First-principles data

We ran PET-OMAD-S (machine-learned potential) on ordered Si0.5Ge0.25Sn0.25 in Pmm2 ((001)-plane biaxial strain: +3%) and found that its wavenumber of the lowest-lying optical phonon at the Brillouin zone centre (negative if imaginary) is 75.95 cm⁻¹.

We ran MACE-MPA-0 (machine-learned potential) on Lu2TiNbO7 in Cmcm and found that its wavenumber of the lowest-lying optical phonon at the Brillouin zone centre (negative if imaginary) is -282.1 cm⁻¹.

When C6H28N6S6Si2 in P-1 is calculated with DFT (PBEsol), the wavenumber of the lowest-lying optical phonon at the Brillouin zone centre (negative if imaginary) is 48.10 cm⁻¹, the average high-frequency dielectric constant is 3.324 and the mean long-wavelength refractive index is 1.823.

We ran SevenNet-l3i5 (machine-learned potential) on V3Mn5Co3Zn in P3m1 and found that its wavenumber of the lowest-lying optical phonon at the Brillouin zone centre (negative if imaginary) is 21.59 cm⁻¹.

When Sr2Pb2SiGe in Imma is calculated with MACE-MPA-0 (machine-learned potential), the wavenumber of the lowest-lying optical phonon at the Brillouin zone centre (negative if imaginary) is 35.51 cm⁻¹.

When CdNi2Al in P4/mmm is calculated with hybrid DFT (HSE06), the wavenumber of the lowest-lying optical phonon at the Brillouin zone centre (negative if imaginary) is 116.7 cm⁻¹.

We ran PET-OMAD-S (machine-learned potential) on V5Pd in C2/m and found that its wavenumber of the lowest-lying optical phonon at the Brillouin zone centre (negative if imaginary) is 146.7 cm⁻¹.

We ran PET-OMat-S (machine-learned potential) on Nb5Co in Cmmm and found that its wavenumber of the lowest-lying optical phonon at the Brillouin zone centre (negative if imaginary) is 114.1 cm⁻¹.

When TiMo4Ge3 in I4/mmm is calculated with DFT (PBEsol), the wavenumber of the lowest-lying optical phonon at the Brillouin zone centre (negative if imaginary) is 85.72 cm⁻¹.

When Tl2PuCl6 in P-3m1 is calculated with DFT (PBEsol), the wavenumber of the lowest-lying optical phonon at the Brillouin zone centre (negative if imaginary) is -50.07 cm⁻¹.

When Cu3AuTe2 in I4132 is calculated with SevenNet-0 (machine-learned potential), the wavenumber of the lowest-lying optical phonon at the Brillouin zone centre (negative if imaginary) is -29.37 cm⁻¹.

When TaVNi8 in Pmmm is calculated with SevenNet-l3i5 (machine-learned potential), the wavenumber of the lowest-lying optical phonon at the Brillouin zone centre (negative if imaginary) is 37.23 cm⁻¹.

We ran DFT (PBEsol) on cesium iodate in R3m ((0001)-plane biaxial strain: -2.4%) and found that its wavenumber of the lowest-lying optical phonon at the Brillouin zone centre (negative if imaginary) is 82.76 cm⁻¹.

When AgCu8 in R-3 is calculated with EAM (force field), the wavenumber of the lowest-lying optical phonon at the Brillouin zone centre (negative if imaginary) is 57.82 cm⁻¹.

When Cu2SnSiP4 in I-4 is calculated with PET-OMat-S (machine-learned potential), the wavenumber of the lowest-lying optical phonon at the Brillouin zone centre (negative if imaginary) is 91.45 cm⁻¹.

When LiFe3C in Pm-3m is calculated with DFT (r2SCAN) (remark: doubtful), the wavenumber of the lowest-lying optical phonon at the Brillouin zone centre (negative if imaginary) is 112.3 cm⁻¹.

We ran MACE-MPA-0 (machine-learned potential) on Co3Pd2Pt3 in P3m1 and found that its wavenumber of the lowest-lying optical phonon at the Brillouin zone centre (negative if imaginary) is 30.28 cm⁻¹.

We ran HSE06+D3(BJ) on C20H16Cl4Cu4P4 in P-1 and found that its wavenumber of the lowest-lying optical phonon at the Brillouin zone centre (negative if imaginary) is 29.44 cm⁻¹.

When Cu2CdSiS2Se2 in C2 is calculated with PET-OMat-S (machine-learned potential), the wavenumber of the lowest-lying optical phonon at the Brillouin zone centre (negative if imaginary) is 48.86 cm⁻¹.

When RhPdIn2 in Fm-3m is calculated with hybrid DFT (HSE06), the wavenumber of the lowest-lying optical phonon at the Brillouin zone centre (negative if imaginary) is 103.0 cm⁻¹.

When Ag2ZnSiTe4 in I-4 is calculated with PET-OMat-S+D3(BJ) (machine-learned potential), the wavenumber of the lowest-lying optical phonon at the Brillouin zone centre (negative if imaginary) is 14.80 cm⁻¹.

We ran PET-MAD-S 1.6 (machine-learned potential) on Ca2NbN3 in C2/c and found that its wavenumber of the lowest-lying optical phonon at the Brillouin zone centre (negative if imaginary) is 61.28 cm⁻¹.

When VMoPd8 in P4/m is calculated with DFT (PBEsol), the wavenumber of the lowest-lying optical phonon at the Brillouin zone centre (negative if imaginary) is 108.8 cm⁻¹.

We ran MACE-MPA-0 (machine-learned potential) on Cu4As6N12O in I-43m and found that its wavenumber of the lowest-lying optical phonon at the Brillouin zone centre (negative if imaginary) is 60.70 cm⁻¹.

We ran PET-OMat-S (machine-learned potential) on Pb3HgSe2Te2 in Amm2 and found that its wavenumber of the lowest-lying optical phonon at the Brillouin zone centre (negative if imaginary) is 25.19 cm⁻¹.

We ran r²SCAN+D4 on C4I2F6Te in C2/c and found that its wavenumber of the lowest-lying optical phonon at the Brillouin zone centre (negative if imaginary) is 22.48 cm⁻¹, its average high-frequency dielectric constant is 3.297 and its mean long-wavelength refractive index is 1.816.

We ran PET-OMat-S (machine-learned potential) on Ca2RhZnO6 in C2/m and found that its wavenumber of the lowest-lying optical phonon at the Brillouin zone centre (negative if imaginary) is 69.02 cm⁻¹.

When Li8SF6 in R-3 is calculated with PET-MAD-S 1.6+D3(BJ) (machine-learned potential), the wavenumber of the lowest-lying optical phonon at the Brillouin zone centre (negative if imaginary) is 139.1 cm⁻¹.

We ran MACE-MPA-0 (machine-learned potential) on CaMgSn2Al in I-4m2 and found that its wavenumber of the lowest-lying optical phonon at the Brillouin zone centre (negative if imaginary) is 39.63 cm⁻¹.

When Y2ScGaN4 in C2/m (on the lattice of Y2ScInN4) is calculated with DFT (PBEsol), the wavenumber of the lowest-lying optical phonon at the Brillouin zone centre (negative if imaginary) is -57.73 cm⁻¹, the average high-frequency dielectric constant is 10.28 and the mean long-wavelength refractive index is 3.206.

When Cs3RhCl6 in R-3 is calculated with PET-MAD-S 1.6 (machine-learned potential), the wavenumber of the lowest-lying optical phonon at the Brillouin zone centre (negative if imaginary) is 42.40 cm⁻¹.

We ran DFT (r2SCAN) on Nb2MoAl in Fm-3m and found that its wavenumber of the lowest-lying optical phonon at the Brillouin zone centre (negative if imaginary) is 129.2 cm⁻¹.